reaction Ru(C6H6)(chd)* + O* → Ru(chd)* + cyclo[CH(O)CHCHCHCHCH]* on Ru(0001), chd: 1,3-cyclohexadiene | optB88-vdW//rev-vdW-DF2 (remark: this method puts whole depositions too far uphill) | ΔE of reaction with adsorbates at infinite separation -1.20 eV